crystal	case	functional	remark	result
ring-opening reaction of cyclo[C(CC)CHCH(O)CHCH]* to adsorbed CHCHCH(O)CHCCC over Ru(10-11)	-	harmonic transition-state theory on optB88-vdW//rev-vdW-DF2	the same calculation in rev-vdW-DF2 missed its lab check on barriers	log10 of the forward rate constant in s⁻¹ (200 °C) 1.9; log10 of the forward rate constant in s⁻¹ (300 °C) 4.0; log10 of the forward rate constant in s⁻¹ (400 °C) 5.4; log10 of the backward rate constant in s⁻¹ (300 °C) 6.9
the reaction SiH2F* → SiHF* + H* on Rh(211)	-	harmonic transition-state theory on RPBE//rev-vdW-DF2	a bond is so stretched that an adsorbate may be little more than its pieces	log10 of the forward rate constant in s⁻¹ (200 °C) 13.0; log10 of the forward rate constant in s⁻¹ (300 °C) 13.0; log10 of the forward rate constant in s⁻¹ (400 °C) 13.1
reaction HiPr-amd* → iPr-amd* + H* on Si-terminated NiSi2(111)	HiPr-amd: N,N'-diisopropylacetamidine, iPr-amd: N,N'-diisopropylacetamidinate	harmonic transition-state theory on r2SCAN+rVV10//rev-vdW-DF2	the same calculation in rev-vdW-DF2 missed its lab check on barriers	log10 of the forward rate constant in s⁻¹ (200 °C) 6.4; log10 of the forward rate constant in s⁻¹ (300 °C) 7.6; log10 of the forward rate constant in s⁻¹ (400 °C) 8.4; log10 of the backward rate constant in s⁻¹ (300 °C, per site at unit coverages) 4.5; log10 of the reaction probability per collision from the gas (300 °C) 0.0
C–C bond cleavage (C2* → 2 C*) on the Si-terminated (10-12) surface of NbSi2	-	harmonic transition-state theory on r2SCAN+rVV10//rev-vdW-DF2	the same calculation in rev-vdW-DF2 missed its lab check on barriers; the saddle has no imaginary mode on a rigid slab	log10 of the forward rate constant in s⁻¹ (200 °C) -3.3; log10 of the forward rate constant in s⁻¹ (300 °C) -0.4; log10 of the forward rate constant in s⁻¹ (400 °C) 1.5; log10 of the backward rate constant in s⁻¹ (300 °C, per site at unit coverages) 2.8
MoOCl* → MoCl* + O* on the Mo/N-terminated β-Mo2N(001) surface	-	harmonic transition-state theory on optB88-vdW//rev-vdW-DF2	the same calculation in rev-vdW-DF2 missed its lab check on barriers	log10 of the forward rate constant in s⁻¹ (200 °C) -5.0; log10 of the forward rate constant in s⁻¹ (300 °C) -1.8; log10 of the forward rate constant in s⁻¹ (400 °C) 0.4; log10 of the backward rate constant in s⁻¹ (300 °C, per site at unit coverages) 7.8
reaction H2* + Br* → HBr* + H* on Si-terminated TiSi(210) (axes b < c < a)	-	harmonic transition-state theory on RPBE//rev-vdW-DF2	-	log10 of the forward rate constant in s⁻¹ (200 °C, per site at unit coverages) -1.8; log10 of the forward rate constant in s⁻¹ (300 °C, per site at unit coverages) 0.8; log10 of the forward rate constant in s⁻¹ (400 °C, per site at unit coverages) 2.7; log10 of the backward rate constant in s⁻¹ (300 °C, per site at unit coverages) 10.7
the reaction CoCl2* + Al* → AlCl* + CoCl* on Co(0001)	-	harmonic transition-state theory on RPBE//rev-vdW-DF2	the saddle has no imaginary mode on a rigid slab; the saddle is only one stage's, and another may be higher; DFT didn't follow the whole path	log10 of the forward rate constant in s⁻¹ (200 °C, per site at unit coverages) 12.1; log10 of the forward rate constant in s⁻¹ (300 °C, per site at unit coverages) 12.2; log10 of the forward rate constant in s⁻¹ (400 °C, per site at unit coverages) 12.3; log10 of the backward rate constant in s⁻¹ (300 °C, per site at unit coverages) 1.7
SiI3(a) → SiI2(a) + I(a) on the Si-terminated (112) face of the tetragonal polymorph of MoSi2	-	harmonic transition-state theory on r2SCAN+rVV10//rev-vdW-DF2	the same calculation in rev-vdW-DF2 missed its lab check on barriers	log10 of the forward rate constant in s⁻¹ (200 °C) 8.3; log10 of the forward rate constant in s⁻¹ (300 °C) 9.2; log10 of the forward rate constant in s⁻¹ (400 °C) 9.8
Sc(C2H5)Cl2(ads) → ScCl2(ads) + C2H5(ads) on mixed-terminated (Al/Sc) Al3Sc(111)	-	harmonic transition-state theory on r2SCAN+rVV10//rev-vdW-DF2	the same calculation in rev-vdW-DF2 missed its lab check on barriers; a stray imaginary mode, so a lower structure may lie near	log10 of the forward rate constant in s⁻¹ (200 °C) 7.0; log10 of the forward rate constant in s⁻¹ (300 °C) 8.0; log10 of the forward rate constant in s⁻¹ (400 °C) 8.8; log10 of the backward rate constant in s⁻¹ (300 °C, per site at unit coverages) 9.0
the reaction HI* + O* → OH* + I* on Si-terminated CoSi2(111)	-	harmonic transition-state theory on rev-vdW-DF2	this method missed its lab check on barriers	log10 of the forward rate constant in s⁻¹ (200 °C, per site at unit coverages) 12.4; log10 of the forward rate constant in s⁻¹ (300 °C, per site at unit coverages) 12.5; log10 of the forward rate constant in s⁻¹ (400 °C, per site at unit coverages) 12.6; log10 of the backward rate constant in s⁻¹ (300 °C, per site at unit coverages) -1.4
reaction Ti(N(CH3)2)2NCl* → Ti(N(CH3)2)2N* + Cl* on N/Ti-terminated TiN(100)	-	harmonic transition-state theory on r2SCAN+rVV10//rev-vdW-DF2	the same calculation in rev-vdW-DF2 missed its lab check on barriers	log10 of the forward rate constant in s⁻¹ (200 °C) 3.1; log10 of the forward rate constant in s⁻¹ (300 °C) 4.9; log10 of the forward rate constant in s⁻¹ (400 °C) 6.2; log10 of the backward rate constant in s⁻¹ (300 °C, per site at unit coverages) 9.1
Si* + MoBr4* → SiBr* + MoBr3* on Si-terminated Mo3Si(110)	-	harmonic transition-state theory on rev-vdW-DF2	this method missed its lab check on barriers; the saddle has no imaginary mode on a rigid slab; the barrier may be too low, as DFT didn't follow the whole path	log10 of the forward rate constant in s⁻¹ (200 °C, per site at unit coverages) 7.6; log10 of the forward rate constant in s⁻¹ (300 °C, per site at unit coverages) 8.5; log10 of the forward rate constant in s⁻¹ (400 °C, per site at unit coverages) 9.1; log10 of the backward rate constant in s⁻¹ (300 °C, per site at unit coverages) 5.3